Q: What does harmonic transition-state theory on RPBE//rev-vdW-DF2 give for the step AlBr(ad) + H(ad) → Al(ad) + HBr(ad) on the Al termination of Al<sub>3</sub>Ti(110) (remark: only an estimate, as no saddle converged)?
A: The log10 of the forward rate constant in s⁻¹ at 200 °C, per site at unit coverages is -4.9, the log10 of the forward rate constant in s⁻¹ at 300 °C, per site at unit coverages is -1.7, the log10 of the forward rate constant in s⁻¹ at 400 °C, per site at unit coverages is 0.5 and the log10 of the reverse rate constant in s⁻¹ at 300 °C, per site at unit coverages is 10.0.

Q: What does rev-vdW-DF2//r2SCAN+rVV10 give for MoO2Cl2 adsorbed on a full inhibitor layer of HCOOH (bound by HCOOH → CHO2* + ½ H2; 7.2 per nm²), less one molecule per cell, on clean Mo(110) surface (1.54 nm² surface unit cell) (remark: not checked against measurements)?
A: The adsorption energy for molecular (undissociated) adsorption, negative if favourable is -1.71 eV.

Q: What does LC-ωPBE-D3(BJ)/SMD//B3LYP-D4 give for the aqueous cleavage of the Si-N bond of Si(NHSiH3)(OH)2-NHSiH3 (a cluster model of silicon nitride) by OH⁻ (3 further explicit waters, etchant at 1 mol/L, associative path) (remark: this method missed its lab check)?
A: The ΔG of the product complex vs. separated reactants (25 °C) is -28.0 kJ/mol.

Task: estimate the r2SCAN+rVV10//rev-vdW-DF2 result for NH<sub>3</sub>* + Br* → NH<sub>2</sub>* + HBr* on γ-TiAl(110) (Al termination) (remark: the same calculation in rev-vdW-DF2 missed its lab check; a lower minimum lies just before the saddle; the slab's lower magnetic state isn't used).
Answer: E<sub>TS</sub> − E<sub>IS</sub>, with the reactants adsorbed separately as the initial state 1.62 eV

Q: What does r2SCAN meta-GGA give for an In atom (with a share of the trapped electrons; neighbours O at 2.12, 2.18 and 2.18 Å; nearest metal Zn at 2.49 Å; 4.74 Å from the defect) at interstitial H (charge -1; as a hydroxyl; nearest metals Zn at 2.4 Å, In at 2.7 Å, In at 2.8 Å, Zn at 2.9 Å and In at 2.9 Å) in amorphous InGaZnO4 of low density (4.75 g/cm³) (remark: not checked against measurements; a learned potential made the glass; metals trap two of the electrons, and in HSE06 such forms are almost never as stable as charge +1; includes a lasting rearrangement of the glass; without the cell's charged background, about 0.2 eV higher per unit of positive charge; with the core hole its sign may differ)?
A: The ΔE<sub>B</sub>(In 1s, initial state) with respect to the pristine-film In average is 0.06 eV and the ΔE<sub>B</sub>(In 1s, initial state) with respect to the same site in the defect-free cell is -0.40 eV.

Task: estimate the transition-state theory on optB88-vdW//r2SCAN+rVV10 result for the reaction RuO4 → RuO4* (between the inhibitors) at a full inhibitor layer of butylphosphonic acid (bound by BuPO3H2 → PC4H10O3* + ½ H2; 5.7 per nm²), less one molecule per cell, on clean Ru(0001) surface (in-plane cell area 1.57 nm², pressure of the gas 10 Pa) (remark: not checked against measurements; from a constrained structure, not a true saddle; other bonds change too; the adsorbed precursor is ionized, so this holds only at about one per cell; the reference layer relaxed to a lower form; the top may be a constrained point on the way into the layer; with estimated vibrations).
Answer: log k (base 10, k in s⁻¹) for the surface reaction from the adsorbed state at 250 °C 10.4

Task: estimate the RPBE//r2SCAN+rVV10 result for the reaction H2S(g) → SH* + H* (dissociative adsorption) at two bonded surface atoms (bare Si and bare Si) on otherwise H-saturated Si(110) (surface cell area 1.25 nm²) (remark: not checked against measurements).
Answer: binding energy before reaction (negative if bound) -0.27 eV and overall reaction energy, from the separated reactants to the product -2.08 eV

Q: What does LAK give for rock-salt ZrN (space group Fm-3m) (remark: not checked against measurements)?
A: The total Fermi surface area, summed over both spins is 45.7 Å⁻², the average carrier speed at the Fermi level is 10.8 ×10⁵ m/s and the g(E<sub>F</sub>), electronic density of states per atom at the Fermi level is 0.324 states/(eV atom).

Q: What does RPA@PBEsol//r2SCAN+rVV10 give for RuO<sub>4</sub> adsorbed on hydroxylated m-HfO<sub>2</sub>(-111), 2.3 terminal + 2.3 bridging OH nm⁻² (molecular adsorption, coverage 0.76 nm⁻²) (remark: not checked against measurements)?
A: The adsorption energy (negative if bound) is -1.21 eV.

Q: What does transition-state theory on optB88-vdW//r2SCAN+rVV10 give for the reaction AcOH → C2H3O2* + H* (by C-H scission; AcOH = acetic acid) on clean Cu(111) surface (in-plane cell area 0.88 nm², pressure of the gas 10 Pa) (remark: r2SCAN+rVV10 missed its lab check on sticking probabilities; assumes that the H is carried off; with estimated vibrations)?
A: The log10 of the net rate per site in s⁻¹ at 150 °C, ignoring competing reactions is -8.3, the log10 of the net rate per site in s⁻¹ at 250 °C, ignoring competing reactions is -6.5, the log10 of the net rate per site in s⁻¹ at 350 °C, ignoring competing reactions is -5.3 and the log10 of the net rate per site in s⁻¹ at 450 °C, ignoring competing reactions is -4.3.

Task: estimate the ωB97M-V//ωB97X-D3(BJ) result for the gas-phase dissociation BrF3⁻ → BrF2⁻ + F (remark: not checked against measurements).
Answer: dissociation energy D_0 1.13 eV

Task: estimate the DFT-LDA result for Hf<sub>0.5</sub>Zr<sub>0.5</sub>O<sub>2</sub> (polar orthorhombic, No. 29) doped with Sc and P on 3.12% and 3.12% of the cation sites respectively (cell and ions relaxed to zero stress, single Hf<sub>15</sub>Zr<sub>15</sub>ScPO<sub>64</sub> SQS cell, single-domain state, 1 along the long axis, 3 along P measured from the fluorite phase) (remark: not checked against measurements).
Answer: elastic constant C<sub>11</sub> 376 GPa, elastic constant C<sub>22</sub> 373 GPa, elastic constant C<sub>33</sub> 367 GPa, elastic constant C<sub>23</sub> 136 GPa, elastic constant C<sub>13</sub> 127 GPa and elastic constant C<sub>12</sub> 152 GPa

Q: What does harmonic transition-state theory on RPBE//rev-vdW-DF2 give for CH<sub>3</sub>CH<sub>2</sub>CH<sub>2</sub>CH<sub>3</sub>* → CH<sub>3</sub>CH<sub>2</sub>CH<sub>2</sub>CH<sub>2</sub>* + H* on Al/Ni-terminated NiAl(110) (remark: the reactant is unbound in this method, so this means little)?
A: The 200 °C forward rate constant, log10(k/s⁻¹) is -4.2, the 300 °C forward rate constant, log10(k/s⁻¹) is -1.4 and the 400 °C forward rate constant, log10(k/s⁻¹) is 0.6.

Task: estimate the optB88-vdW//r2SCAN+rVV10 result for the reaction N-H* + Ru(tmm)(CO)3 → N-Ru(CO)3(tmm·H)* (Ru(tmm)(CO)3 = tricarbonyl(trimethylenemethane)ruthenium) at a full inhibitor layer of benzotriazole (bound by benzotriazole + NH2* → C6H4N3* + NH3; 3.4 per nm²), less one molecule per cell, on amorphous Si<sub>3</sub>N<sub>4</sub> with surface densities of 4.3 NH<sub>2</sub> and 4.3 NH per nm² (1.16 nm² surface unit cell) (remark: not checked against measurements; from a constrained structure, not a true saddle; its edge-sharing tetrahedra may be unusually reactive; one patch of a glass that a learned potential made; the slab has a lower form; the true top may be higher).
Answer: ΔE<sub>TS</sub> (vs. separated reactants) 0.37 eV, surface reaction barrier starting from the adsorbed state 1.31 eV and transition-state energy difference between the inhibited and uninhibited surfaces (inhibited − uninhibited, each at its best site) 0.24 eV

Task: estimate the HSE06 ΔSCF on r2SCAN+rVV10 geometries result for a Si atom (in C2H7Si; bonded to H and 2 C, and to O of the surface) of reacted SiHMe3 (split into C2H7Si (on Al and O) and CH3 (on Al)) on bare α-Al2O3(0001) (coverage 0.73 per nm²) (remark: its lab check passed, but had no case like this; other products may be lower).
Answer: Si 2p3/2 core ionization energy (relative to the vacuum level of the surface with no adsorbate, calibrated using one experimental peak) 106.88 eV

Q: What does optB86b-vdW on r2SCAN geometries give for tungsten impurity atoms dissolved in Ta<sub>2</sub>C (space group P-3m1, No. 164) (Δμ<sub>i</sub> ≤ 0 and vacancy E<sub>f</sub> ≥ 0 as the only bounds on the rich limits, no limits from other compounds) (remark: the same calculation in r2SCAN missed its lab check)?
A: The Q (V_Ta mechanism, equilibrium, Ta-rich, from the most stable site) is 9.06 eV and the Q (V_Ta mechanism, equilibrium, C-rich, from the most stable site) is 8.06 eV.

Task: estimate the harmonic transition-state theory on r2SCAN+rVV10//rev-vdW-DF2 result for the reaction SiC* → C* + Si* on Si-terminated CoSi2(111) (remark: the same calculation in rev-vdW-DF2 missed its lab check on barriers; the surface itself rearranges).
Answer: log10 of the reverse rate constant in s⁻¹ at 300 °C, per site at unit coverages 7.2

Task: estimate the HSE06 hybrid DFT result for N on O's site in amorphous In-Ga-Zn oxide (In:Ga:Zn = 2:1:3) (at an O site originally bonded to Zn at 1.89 Å, In at 2.05 Å, In at 2.12 Å, Fermi level at the conduction band minimum, against ½N2 and ½O2) (remark: a learned potential made the glass; not checked against measurements, and a related check on crystals missed; one site in one model).
Answer: defect formation energy E^f[X^q] for q = +1 5.05 eV and defect formation energy E^f[X^q] for q = -1 4.67 eV

Task: estimate the transition-state theory on optB88-vdW//r2SCAN+rVV10 result for butylamine adsorbed on clean W(110) surface (1.13 nm² surface unit cell) (remark: not checked against measurements).
Answer: Arrhenius activation energy for molecular desorption (250 °C) 1.56 eV, log10 k<sub>des</sub> (k<sub>des</sub> in s⁻¹) for desorption of the intact molecule at 150 °C -0.6, log10 k<sub>des</sub> (k<sub>des</sub> in s⁻¹) for desorption of the intact molecule at 250 °C 3.0, log10 k<sub>des</sub> (k<sub>des</sub> in s⁻¹) for desorption of the intact molecule at 350 °C 5.4 and log10 k<sub>des</sub> (k<sub>des</sub> in s⁻¹) for desorption of the intact molecule at 450 °C 7.1

Q: What does r2SCAN ΔSCF give for a W atom (bonded to 1 O at 2.10 Å and 9 W at 2.57 to 3.15 Å; in the electrode's outer plane) in a stack of W(110)/a-HfO<sub>2</sub>/W(110) stack with 6.2 extra O atoms per nm² (remark: atoms' shifts narrowly missed their lab check; one small model of the interface; the stack has a lower, rebuilt form)?
A: The W 4f7/2 binding energy relative to the Fermi level, calibrated to one measured line is 30.80 eV and the relative W 4f binding energy (mean line inside the electrode set to zero) is -0.28 eV.

Q: What does RPBE//r2SCAN+rVV10 give for the reaction Si (adatom) + Ge (top layer) → Si (top layer) + Ge (adatom) (an adatom's exchange into the top layer) on clean Si(001)-(2×1) with a top layer of Ge (surface cell area 2.36 nm²) (remark: not checked against measurements)?
A: The E<sub>a</sub> is 0.82 eV and the reverse activation energy is 0.99 eV.

Q: What does LAK on r2SCAN geometries give for hexagonal ZnO (P63mc) with I substituting for 2.78% of the O atoms (1.2×10²¹ cm⁻³) (periodically repeated neutral dopants, lattice constants fixed at the undoped r2SCAN values, no SOC) (remark: the same calculation in HSE06 missed its lab check)?
A: The E<sub>F</sub> − E<sub>VBM</sub> is 2.659 eV, the blue shift of the absorption edge is 1.333 eV, the electron Drude effective mass is 0.466 mₑ and the ħω_p is 1.86 eV.

Q: What does PBE0-D3(BJ)/SMD//B3LYP-D4 with no outer waters give for the aqueous conversion of [YF2(H2O)6]⁺ (dodecahedral, singlet) to [YF2(H2O)5]⁺ (pentagonal bipyramidal, singlet) (balanced by liquid water) (remark: not checked against measurements)?
A: The Gibbs energy change under standard-state conditions at 25 °C is -4.9 kJ/mol.

Q: What does r2SCAN+rVV10 give for polar o-Hf<sub>0.5</sub>Zr<sub>0.5</sub>O<sub>2</sub> with 6.25% of the cations replaced by Ce ((001) film, +3% biaxial strain, Hf<sub>15</sub>Zr<sub>15</sub>Ce<sub>2</sub>O<sub>64</sub> SQS cell, single domain, axis 1 = long axis, axis 3 ∥ P (fluorite reference)) (remark: not checked against measurements)?
A: The out-of-plane d<sub>33</sub>,f of a substrate-clamped film is -8.23 pm/V.

Task: estimate the LAK + Boltzmann transport with a constant mean free path result for CaTl3 (space group Pm-3m) (r2SCAN structure) (remark: the same calculation in r2SCAN missed its lab check).
Answer: Hall carrier concentration n<sub>H</sub> at 295 K (from the magnitude of the mean R<sub>H</sub>) 4.79 ×10²² cm⁻³ and 295 K Hall mobility per nm of MFP 1.30 cm2/V·s

Q: What does DFT (PBEsol) give for Zn<sub>i</sub> in w-AlN (in the most stable geometry along its diffusion pathway) (remark: a rival form or path lies close; not checked against measurements)?
A: The defect relaxation volume for q = 0 is 17.4 Å3.

Task: estimate the optB88-vdW//rev-vdW-DF2 result for the reaction 2 RuCl4(g) + 7 [Al(CH3)2Cl]2(g) → Ru2Al3(s) + 11 Al(CH3)Cl2(g) + 17 CH3(g) (remark: this method missed its lab check, putting depositions too far uphill).
Answer: reaction energy without zero-point or thermal corrections 25.01 eV, ΔG at 200 °C with each gas at 1 bar 9.45 eV, ΔG at 300 °C with each gas at 1 bar 6.63 eV and ΔG at 400 °C with each gas at 1 bar 3.83 eV

Task: estimate the r2SCAN+rVV10 result for the 4-cation-layer brookite TiO<sub>2</sub>(001) slab in vacuum (Miller indices referred to a 9.2 × 5.4 × 5.1 Å cell, clean surface) (remark: not checked against measurements).
Answer: average bond length of 2-fold coordinated surface O 1.85 Å, average net atomic charge (Bader) of surface oxygen with 2 cation neighbors -1.11 e, average bond length of 3-fold coordinated surface O 1.96 Å and average net atomic charge (Bader) of surface oxygen with 3 cation neighbors -1.20 e

Q: What does binary-encounter-Bethe (BEB) theory on Hartree-Fock orbitals with an ωB97M-V threshold give for gaseous AsCl2(NEt2) (name: dichloro(diethylamino)arsine) (remark: not checked against measurements)?
A: The σ<sub>ion</sub> (total, electron impact, 10 eV) is 0.168 Å², the σ<sub>ion</sub> (total, electron impact, 12 eV) is 0.667 Å², the σ<sub>ion</sub> (total, electron impact, 15 eV) is 2.62 Å², the σ<sub>ion</sub> (total, electron impact, 20 eV) is 7.52 Å², the σ<sub>ion</sub> (total, electron impact, 30 eV) is 14.7 Å² and the σ<sub>ion</sub> (total, electron impact, 50 eV) is 20.7 Å².

Q: What does binary-encounter-Bethe (BEB) theory on Hartree-Fock orbitals with an ωB97M-V threshold give for gaseous chd (name: 1,3-cyclohexadiene) (remark: not checked against measurements)?
A: The σ<sub>ion</sub> (total, electron impact, 10 eV) is 0.408 Å², the σ<sub>ion</sub> (total, electron impact, 12 eV) is 0.899 Å², the σ<sub>ion</sub> (total, electron impact, 15 eV) is 2.16 Å², the σ<sub>ion</sub> (total, electron impact, 20 eV) is 4.98 Å², the σ<sub>ion</sub> (total, electron impact, 30 eV) is 9.36 Å² and the σ<sub>ion</sub> (total, electron impact, 50 eV) is 13.1 Å².

Q: What does DD-RSH-CAM give for Cr<sub>Si</sub> in sinoite (Si<sub>2</sub>ON<sub>2</sub>)?
A: The nearest-neighbour distance d<sub>NN</sub> of Cr (neighbour: O), charge +2 is 1.69 Å, the displacement of Cr from the lattice site in charge state +2 is 0.13 Å, the nearest-neighbour distance d<sub>NN</sub> of Cr (neighbour: O), charge +1 is 1.70 Å, the displacement of Cr from the lattice site in charge state +1 is 0.11 Å, the nearest-neighbour distance d<sub>NN</sub> of Cr (neighbour: O), charge 0 is 1.71 Å and the displacement of Cr from the lattice site in charge state 0 is 0.09 Å.

Task: estimate the detailed balance with unit sticking on r2SCAN+rVV10//rev-vdW-DF2 result for CH<sub>3</sub>CHNCH<sub>3</sub>* on Al-terminated θ-CuAl<sub>2</sub>(001) (remark: the same calculation in rev-vdW-DF2 missed its lab check on binding energies).
Answer: log10 k<sub>des</sub> (s⁻¹) at 200 °C -6.7, log10 k<sub>des</sub> (s⁻¹) at 300 °C -2.3 and log10 k<sub>des</sub> (s⁻¹) at 400 °C 0.7